Computed values

According to DFT (PBEsol), a free-standing 2D crystal of Na3Ga3Se4Te2 has a formation enthalpy of -0.5 eV atom⁻¹. At the r²SCAN+rVV10 level, Ga2TeSe (P3m1) shows a formation enthalpy of -0.5 eV atom⁻¹. According to DFT (PBEsol), MgSc5Mn3Ni3 (Imm2) has a formation enthalpy of -0.1 eV atom⁻¹. At the SOGGA level, Zr2PdCu3Al2 (P3m1, No. 156) shows a formation enthalpy of -0.5 eV atom⁻¹.